Cu3Au-type Ni3Mn
functional: PW91
N(E) within ~0.2 eV of E_F: 1.021 states/eV per atom
spin polarisation of the electronic states near the Fermi level: 4.96 %
maximum local spin moment: 3.131 μB
experiment: ordered moment = 3.2 μB (for Mn, ordered alloy)

HfNbS4, nanosheet, -1% biaxial strain in its plane
functional: DFT-LDA
N(E) within ~0.2 eV of E_F: 0.345 states/eV per atom
E_strain: 2.508 meV/atom
mean normal membrane stress (tension positive): -1.162 N/m

TiNbAl2 in P4/mmm, No. 123
functional: DFT (PBE)
N(E) within ~0.2 eV of E_F: 0.675 states/eV per atom
isotropically averaged Drude plasma energy: 4.926 eV
in-plane Drude plasma frequency: 4.867 eV
ħω_p,c: 5.042 eV
direction-averaged resistivity scaling figure of merit (ρ_0λ): 10.56 10⁻¹⁶ Ω m²
in-plane ρλ product: 10.23 10⁻¹⁶ Ω m²

RuPdNi2Ge4 in Pm, No. 6
functional: LAK
N(E) within ~0.2 eV of E_F: 0.310 states/eV per atom

CoAl in R-3m, No. 166, +0.75% uniaxial strain along [11-20]
functional: DFT-LDA
N(E) within ~0.2 eV of E_F: 0.988 states/eV per atom
average Fermi velocity: 3.282 10⁵ m/s
spin polarisation of the electronic states near the Fermi level: -12.07 %
maximum local spin moment: 0.491 μB

ScAg2In in Fm-3m, No. 225, on the lattice of ScAg2Al
functional: DFT (PBE)
N(E) within ~0.2 eV of E_F: 0.371 states/eV per atom
average Fermi velocity: 6.255 10⁵ m/s
isotropically averaged Drude plasma energy: 4.671 eV
direction-averaged resistivity scaling figure of merit (ρ_0λ): 14.53 10⁻¹⁶ Ω m²

Pt3PdSi4 in Pm, +1.5% uniaxial strain along [100]
functional: DFT (r2SCAN)
N(E) within ~0.2 eV of E_F: 0.235 states/eV per atom
E_strain: 1.863 meV/atom
longitudinal stress in uniaxial tension (+) or compression (−): 2.582 GPa

Mn2PtNi5 in Pmmm, No. 47, +2% uniaxial strain along [100], other dimensions held
functional: DFT (PBE)
N(E) within ~0.2 eV of E_F: 1.028 states/eV per atom
spin polarisation of the electronic states near the Fermi level: 10.21 %
maximum local spin moment: 3.274 μB

Fe4Mn in Fmmm, No. 69
functional: DFT-LDA
N(E) within ~0.2 eV of E_F: 1.077 states/eV per atom
spin polarisation of the electronic states near the Fermi level: 40.60 %
maximum local spin moment: 2.167 μB

BiSb in P6_3/mmc, No. 194
functional: DFT (PBE)
remark: doubtful
N(E) within ~0.2 eV of E_F: 0.435 states/eV per atom

TaPtSe4 in P2/m, No. 10, at 6 GPa
functional: DFT (PBEsol)
N(E) within ~0.2 eV of E_F: 0.591 states/eV per atom

CoCuAl in F-43m, No. 216
functional: DFT-LDA
N(E) within ~0.2 eV of E_F: 0.908 states/eV per atom
average Fermi velocity: 2.790 10⁵ m/s
maximum local spin moment: 0.002 μB

Cu2SeBr2 in Pmmm, No. 47, at 4 GPa
functional: r2SCAN+D3(BJ)
N(E) within ~0.2 eV of E_F: 0.760 states/eV per atom

C16 Zr2Ni in I4/mcm, +1.6% biaxial strain in the (001) plane
functional: BLYP
N(E) within ~0.2 eV of E_F: 1.217 states/eV per atom
E_strain: 5.199 meV/atom
⟨σ_∥⟩ (tension positive): 2.571 GPa

GeTiN2 in R-3m, on the lattice of SnTiN2
functional: DFT (PBE)
remark: doubtful
N(E) within ~0.2 eV of E_F: 0.104 states/eV per atom

Nb2Se5 in P2/m, No. 10
functional: TPSS
N(E) within ~0.2 eV of E_F: 0.626 states/eV per atom